Relaxed structures from a DFT study of a C vacancy near the interface of SiO2 on the polar faces of 4H-SiC (model 3)

They can include metastable forms and reference structures, such as a clean host or a free molecule. Learned potentials proposed many of the starting structures, and made any amorphous part.

A periodic cell (C181H16O124Si238, charge -2), relaxed in HSE06:
559
Lattice="10.6704 11.089 0 -11.524 11.089 0 -0.2774 0.1456 26.3739" pbc="T T T"
C 4.117 4.498 0.602
C 3.273 7.491 0.599
C 3.685 15.582 0.622
C 2.847 18.568 0.595
C -0.97 3.017 0.738
C -5.59 9.64 0.689
C 5.504 9.655 0.685
C -3.495 11.876 0.682
C 7.604 11.885 0.676
C -6.497 12.614 0.704
C 4.598 12.619 0.715
C -1.396 14.102 0.738
C -4.39 14.855 0.675
C 6.699 14.854 0.695
C 0.034 0.056 0.751
C 1.953 2.184 0.751
C 1.152 5.224 0.751
C -1.803 5.971 0.797
C -4.789 6.708 0.776
C 6.311 6.716 0.761
C 0.332 8.175 0.799
C -2.586 8.98 0.819
C 8.51 8.978 0.818
C -8.688 10.412 0.834
C 2.406 10.416 0.835
C -0.393 11.145 0.755
C 1.527 13.274 0.759
C 0.724 16.31 0.756
C -2.23 17.058 0.794
C -0.095 19.263 0.798
Si -7.813 13.842 1.24
Si -1.327 1.269 1.286
Si 0.725 3.501 1.347
Si -2.252 4.246 1.333
Si 2.864 5.743 1.272
Si -6.088 7.938 1.316
Si 5.011 7.948 1.307
Si -6.912 10.884 1.288
Si 4.181 10.89 1.294
Si -1.756 12.354 1.287
Si -4.79 13.118 1.315
Si 6.306 13.118 1.326
Si 3.282 13.841 1.256
Si -2.677 15.334 1.326
Si -5.678 16.074 1.303
Si 5.414 16.071 1.322
Si 2.434 16.828 1.281
Si -0.107 6.458 1.377
Si -3.071 7.205 1.359
Si 2.027 8.664 1.383
Si -0.87 9.447 1.416
Si -3.923 10.181 1.378
Si 7.175 10.187 1.369
Si 0.297 14.588 1.351
Si -0.535 17.547 1.377
Si -3.496 18.295 1.355
Si 1.602 19.748 1.379
Si -1.297 20.536 1.415
Si -9.901 11.635 1.626
Si 1.195 11.636 1.629
C 0.747 3.501 3.233
C -2.242 4.239 3.222
C 2.885 5.733 3.176
C -3.08 7.217 3.239
C -6.088 7.94 3.207
C 5.011 7.946 3.196
C -3.931 10.161 3.245
C 7.168 10.166 3.238
C -6.929 10.886 3.197
C 4.167 10.892 3.202
C -1.795 12.365 3.204
C 9.304 12.368 3.204
C -4.797 13.111 3.198
C 6.302 13.112 3.208
C -7.803 13.851 3.162
C 3.294 13.852 3.175
C 0.319 14.589 3.237
C -2.67 15.326 3.215
C -5.665 16.07 3.188
C 5.431 16.07 3.206
C 2.457 16.821 3.186
C -3.508 18.306 3.232
C -0.097 6.461 3.255
C 2.04 8.67 3.262
C -0.92 9.427 3.287
C -0.525 17.55 3.255
C 1.614 19.756 3.262
C -1.347 20.517 3.286
C -9.91 11.633 3.412
C 1.187 11.635 3.415
Si 2.46 4.003 3.831
Si -3.52 5.476 3.848
Si 4.585 6.218 3.83
Si 6.725 8.435 3.849
Si -3.086 13.599 3.84
Si 8.015 13.601 3.846
Si -6.088 14.346 3.819
Si 5.01 14.345 3.831
Si 2.03 15.092 3.838
Si -3.948 16.565 3.837
Si 4.156 17.304 3.843
Si 0.313 1.796 3.914
Si -0.53 4.738 3.87
Si 1.612 6.947 3.874
Si -1.369 7.697 3.889
Si -4.373 8.431 3.858
Si -7.354 9.169 3.868
Si 3.743 9.172 3.865
Si -2.217 10.653 3.88
Si 8.881 10.656 3.878
Si -5.223 11.387 3.851
Si 5.875 11.388 3.853
Si -8.179 12.137 3.886
Si 2.916 12.139 3.894
Si -0.117 12.884 3.913
Si -0.961 15.827 3.866
Si 1.183 18.034 3.878
Si -1.799 18.787 3.884
Si 0.767 9.889 3.95
Si 0.342 20.976 3.95
C 2.467 4.002 5.725
C -3.513 5.476 5.739
C 4.591 6.22 5.716
C -4.371 8.426 5.745
C 6.727 8.433 5.733
C 3.743 9.178 5.75
C -5.221 11.381 5.738
C 5.878 11.387 5.739
C -3.086 13.601 5.732
C 8.016 13.605 5.739
C -6.08 14.344 5.71
C 5.019 14.346 5.723
C 2.037 15.091 5.735
C -3.943 16.566 5.724
C 4.163 17.304 5.734
C 0.326 1.791 5.788
C -0.517 4.742 5.758
C 1.616 6.955 5.757
C -1.371 7.696 5.773
C -7.354 9.171 5.756
C 0.762 9.907 5.814
C -2.225 10.648 5.766
C 8.874 10.652 5.763
C -8.192 12.13 5.764
C 2.904 12.138 5.772
C -0.105 12.88 5.786
C -0.951 15.83 5.753
C 1.186 18.04 5.764
C -1.802 18.786 5.768
C 0.337 20.99 5.818
Si -5.654 16.074 6.343
Si 0.768 3.517 6.396
Si -2.222 4.245 6.369
Si 2.894 5.724 6.374
Si -0.084 6.467 6.4
Si -3.08 7.2 6.377
Si -6.078 7.935 6.377
Si 5.021 7.939 6.366
Si 2.043 8.675 6.408
Si -0.948 9.417 6.42
Si -3.937 10.148 6.375
Si 7.162 10.151 6.372
Si -6.922 10.892 6.385
Si 4.175 10.897 6.386
Si -9.908 11.643 6.41
Si 1.186 11.645 6.41
Si -1.809 12.375 6.388
Si 9.294 12.378 6.393
Si -4.799 13.112 6.35
Si 6.304 13.113 6.356
Si -7.78 13.859 6.365
Si 3.318 13.865 6.375
Si 0.331 14.605 6.39
Si -2.661 15.333 6.358
Si 5.446 16.073 6.358
Si 2.463 16.81 6.381
Si -0.522 17.555 6.392
Si -3.516 18.29 6.368
Si 1.617 19.758 6.415
Si -1.378 20.505 6.416
C -2.207 4.251 8.245
C 2.897 5.728 8.247
C 5.02 7.94 8.236
C 7.165 10.145 8.248
C -4.8 13.105 8.224
C 6.305 13.112 8.232
C -7.787 13.85 8.231
C 3.313 13.866 8.249
C -2.651 15.337 8.231
C -5.654 16.073 8.211
C 5.448 16.074 8.238
C -3.51 18.291 8.243
C -1.369 1.286 8.262
C 0.779 3.517 8.277
C -0.07 6.477 8.282
C -3.068 7.201 8.255
C -6.078 7.929 8.259
C 2.037 8.687 8.279
C -0.943 9.422 8.303
C -3.934 10.137 8.255
C -6.929 10.885 8.259
C 4.168 10.899 8.257
C -9.913 11.641 8.297
C 1.183 11.65 8.295
C -1.803 12.371 8.255
C 0.337 14.606 8.272
C 2.462 16.813 8.265
C -0.516 17.564 8.274
C 1.613 19.761 8.297
C -1.376 20.508 8.299
Si -3.922 3.756 8.843
Si -4.371 14.843 8.835
Si -0.102 0.056 8.935
Si 2.051 2.282 8.928
Si -0.926 3.008 8.893
Si 4.163 4.479 8.868
Si 1.21 5.244 8.935
Si -1.771 5.981 8.896
Si -4.773 6.711 8.872
Si 6.302 6.708 8.867
Si 3.314 7.453 8.904
Si -2.642 8.916 8.925
Si -5.645 9.655 8.885
Si 5.451 9.66 8.88
Si -8.634 10.4 8.92
Si 2.464 10.406 8.919
Si -0.528 11.151 8.935
Si -3.511 11.871 8.861
Si 7.593 11.872 8.865
Si -6.517 12.622 8.871
Si 4.586 12.63 8.873
Si 1.619 13.377 8.922
Si -1.378 14.096 8.877
Si 3.736 15.58 8.891
Si 0.755 16.33 8.914
Si -2.228 17.068 8.88
Si 2.887 18.526 8.924
Si -0.096 19.284 8.946
Si -3.081 20.002 8.92
Si 0.345 8.199 8.954
C -3.907 3.762 10.702
C -4.757 6.714 10.743
C 5.448 9.664 10.746
C -3.514 11.852 10.724
C 7.589 11.863 10.729
C -6.526 12.607 10.744
C 4.578 12.639 10.748
C -4.366 14.839 10.688
C -7.365 15.541 10.716
C -5.226 17.795 10.732
C -0.911 2.999 10.77
C 1.23 5.25 10.828
C -1.737 5.988 10.776
C 3.303 7.473 10.765
C -2.628 8.905 10.829
C -5.646 9.641 10.764
C -8.639 10.398 10.808
C 2.459 10.423 10.805
C -11.636 11.147 10.836
C -0.535 11.163 10.837
C -9.469 13.365 10.829
C 1.623 13.394 10.823
C -1.379 14.087 10.751
C 3.731 15.586 10.779
C 0.749 16.337 10.806
C -2.214 17.071 10.756
C 2.881 18.52 10.826
C -3.075 19.988 10.821
C 0.352 8.22 10.866
C -0.091 19.296 10.858
Si -2.177 4.254 11.324
Si -5.203 4.987 11.303
Si -4.802 13.105 11.274
Si 6.31 13.116 11.277
Si -2.663 15.336 11.31
Si -5.684 16.061 11.322
Si -3.041 7.156 11.437
Si -6.06 7.911 11.385
Si 5.001 7.927 11.393
Si -3.934 10.134 11.382
Si 7.148 10.138 11.381
Si -6.921 10.882 11.39
Si 4.18 10.901 11.383
Si -9.917 11.643 11.442
Si 1.186 11.663 11.437
Si -1.858 12.385 11.427
Si 9.254 12.388 11.429
Si 0.306 14.614 11.408
Si -3.532 18.238 11.425
Si 0.793 3.535 11.454
Si 2.983 5.735 11.487
Si -0.02 6.482 11.494
Si -9.047 8.691 11.487
Si 2.065 8.707 11.504
Si -0.933 9.442 11.514
Si -7.756 13.858 11.478
Si 3.342 13.877 11.469
Si 2.447 16.794 11.469
Si -0.527 17.568 11.457
Si -1.387 20.52 11.507
C -2.132 4.268 13.146
C -5.215 4.993 13.115
C -4.809 13.058 13.074
C 6.309 13.1 13.083
C -2.672 15.362 13.127
C -5.817 16.052 13.113
C 4.935 7.877 13.217
C 7.121 10.099 13.246
C 0.794 3.537 13.34
C -6.05 7.864 13.255
C -3.949 10.099 13.253
C -6.901 10.84 13.272
C 4.193 10.925 13.258
C -9.928 11.651 13.322
C 1.174 11.729 13.313
C -1.92 12.402 13.348
C 9.196 12.393 13.345
C 0.26 14.636 13.283
C -3.553 18.182 13.33
C 0.047 6.501 13.407
C -3.025 7.106 13.358
C -9.018 8.708 13.416
C 2.066 8.822 13.433
C -7.713 13.767 13.434
C 3.373 13.895 13.446
C 2.436 16.773 13.422
C -0.516 17.584 13.372
C -0.934 9.478 13.465
C -1.392 20.535 13.459
Si 0.261 1.809 13.849
Si -2.786 2.664 13.844
Si 3.909 5.954 13.798
Si -4.329 8.339 13.828
Si 6.635 8.298 13.796
Si -5.2 11.408 13.758
Si 5.901 11.428 13.752
Si -0.2 12.913 13.829
Si -3.273 13.755 13.848
Si -5.909 14.372 13.845
Si -4.137 16.352 13.843
Si 4.214 17.22 13.848
Si -0.495 4.781 13.909
Si -3.522 5.269 13.868
Si -7.233 9.134 13.949
Si 3.858 9.181 13.922
Si -8.169 12.061 13.913
Si 2.937 12.134 13.91
Si 5.242 14.398 13.878
Si -1.061 15.865 13.872
Si -1.313 7.685 14.008
Si -10.313 9.968 14.049
Si -2.315 10.665 13.981
Si 8.758 10.653 13.978
Si 1.951 15.019 14.024
Si 1.204 18.082 14.021
Si -1.871 18.763 13.988
Si 0.803 10.044 14.052
Si 2.539 3.901 14.189
Si 1.812 7.101 14.177
C -3.912 3.738 15.089
C -4.414 14.801 15.074
O 4.663 5.956 15.365
O 6.69 8.238 15.424
O -5.078 11.618 15.379
O 6.021 11.652 15.369
O -0.348 12.993 15.443
O 0.042 1.827 15.458
O -0.826 4.844 15.542
H -1.378 7.672 15.488
O -4.378 8.227 15.454
O -8.146 11.864 15.542
O 2.988 11.952 15.537
O -1.331 15.939 15.511
O 4.411 17.006 15.464
H -1.879 18.735 15.47
O -6.862 9.102 15.584
O 4.222 9.18 15.564
O -2.636 10.667 15.618
O 8.447 10.668 15.616
O -10.114 10.17 15.701
O 0.965 10.32 15.701
O 1.611 14.758 15.659
O 1.333 18.275 15.663
O 2.088 3.44 15.784
O 1.572 7.424 15.823
H -3.9 3.73 16.173
H -4.431 14.814 16.158
Si 5.528 8.712 16.436
Si -3.985 11.078 16.432
Si 7.09 11.069 16.425
Si -5.535 8.716 16.47
Si 0.576 13.772 16.501
Si 0.971 2.548 16.559
Si -9.17 11.183 16.585
Si 1.946 11.291 16.58
Si 4.615 6.038 16.946
Si -0.556 4.856 17.13
Si -1.03 15.994 17.088
Si 4.272 17.119 17.055
O 6.285 9.913 17.242
Si 1.423 17.85 17.218
Si 1.799 6.817 17.291
O -4.788 9.921 17.26
O 1.277 12.585 17.326
O 5.191 7.491 17.436
O -9.935 12.387 17.37
O -0.023 3.381 17.536
O 3.112 5.928 17.486
O -5.869 7.504 17.489
O -3.604 12.249 17.46
O 7.451 12.25 17.455
O -0.433 14.547 17.503
O 0.139 16.984 17.502
O 2.739 16.973 17.487
O 0.589 5.843 17.608
O -6.114 15.925 17.695
O -8.383 10.484 17.804
O 2.648 10.546 17.822
O 5.054 15.924 17.79
O -1.77 5.459 18.042
O -2.215 16.599 18.023
O 1.39 18.935 18.422
O 1.801 7.848 18.543
Si 7.148 12.719 18.941
Si -3.944 12.765 18.925
O -4.54 14.261 18.911
O 6.587 14.234 19.006
Si -5.85 15.196 19.096
Si 5.284 15.171 19.194
Si -1.486 6.262 19.445
Si -8.529 10.529 19.411
Si 2.535 10.535 19.431
Si -1.915 17.373 19.438
O -1.021 18.743 19.444
O -0.632 7.657 19.473
O -7.081 14.261 19.59
O 4.024 14.257 19.637
O 6.071 11.749 19.681
O -5.001 11.78 19.674
Si 0.482 19.305 19.721
Si 0.857 8.24 19.791
O -9.945 9.825 19.845
O 8.541 12.638 19.764
O -2.563 12.747 19.778
O -7.277 9.626 19.928
O 3.795 9.626 19.924
O 1.114 9.852 19.889
O -2.949 6.678 19.975
O -8.476 12.03 20.042
O -3.361 17.797 20.005
O 2.611 12.03 20.076
O -5.554 16.31 20.232
O -5.122 5.206 20.326
O -0.72 5.191 20.408
O -1.132 16.271 20.352
O -5.237 7.865 20.507
O 5.84 7.855 20.531
Si -7.694 13.279 20.726
Si -4.78 17.623 20.746
Si -4.339 6.548 20.763
Si 3.403 13.264 20.765
Si -6.326 8.941 21.034
Si 4.737 8.929 21.034
O 0.939 18.712 21.174
O 1.272 7.669 21.263
Si -5.26 11.702 21.279
Si 5.829 11.675 21.289
Si 8.614 12.722 21.366
Si -2.5 12.805 21.382
O -6.521 12.636 21.644
O 5.552 10.149 21.746
O -5.514 10.169 21.734
O 4.585 12.626 21.671
O -8.604 14.163 21.726
O -1.655 3.118 21.794
Si -0.76 4.45 21.836
O 2.489 14.14 21.766
O -2.119 14.293 21.839
Si -1.178 15.598 21.814
O 3.766 8.144 22.05
O 9.674 11.684 21.993
O -1.43 11.773 22.006
O -3.947 12.348 21.973
O 7.16 12.297 21.969
O 2.744 5.724 22.104
O -7.282 8.138 22.051
O 2.371 16.789 22.099
O -3.985 6.385 22.339
Si 2.424 7.298 22.331
O -4.448 17.383 22.323
Si 2.049 18.367 22.3
O 0.262 15.247 22.428
O 0.686 4.123 22.45
Si 2.287 4.26 22.614
Si 1.862 15.348 22.626
O -1.883 16.672 22.774
O -1.506 5.433 22.855
O 8.793 9.578 23.277
O -2.357 9.67 23.279
Si -2.875 5.999 23.433
Si 9.502 11.024 23.448
Si -3.303 17.043 23.4
Si -1.609 11.096 23.454
O 2.004 7.612 23.901
O 1.61 18.673 23.868
O -11.225 11.049 24.12
O -0.138 11.071 24.12
O 2.719 4.19 24.192
O -2.392 7.297 24.245
O 2.256 15.282 24.212
O -2.963 18.32 24.306
Si -3.018 8.744 24.427
Si -3.473 19.814 24.432
O -3.461 5.019 24.546
O 6.444 8.692 24.516
O 8.572 11.858 24.458
O -2.51 11.95 24.477
O -3.732 15.924 24.456
O -4.62 8.596 24.551
O 4.807 15.126 24.648
O -6.24 15.256 24.61
O -7.112 9.078 24.699
O 3.954 9.126 24.705
O -5.122 11.067 24.68
O 5.909 11.167 24.699
O -4.462 13.484 24.686
O 6.809 13.568 24.671
O 4.067 6.417 24.767
O 3.661 17.462 24.774
Si 3.912 4.833 25.108
Si -7.912 7.705 25.062
Si 3.168 7.744 25.073
Si 3.472 15.883 25.127
Si -5.695 9.646 25.215
Si 5.368 9.716 25.206
Si -3.946 12.071 25.209
Si 7.159 12.101 25.199
Si -4.774 14.954 25.197
Si 6.306 14.973 25.223
Si -10.705 11.489 25.575
Si 0.389 11.496 25.578
O 1.361 1.97 25.725
O 0.937 13.063 25.732
O -2.538 9.412 25.809
O 8.563 9.38 25.806
O -9.356 10.558 25.8
O 1.735 10.562 25.801
H -1.215 3.187 26.015
H 0.819 5.362 26.027
H 6.052 6.867 26.04
H -6.765 12.741 25.98
H 4.326 12.751 25.992
H -1.635 14.269 26.015
H 0.396 16.448 26.033
H -2.05 6.135 26.082
H -5.046 6.85 26.056
H 0.054 8.332 26.077
H -2.477 17.222 26.079
H -0.373 19.42 26.076
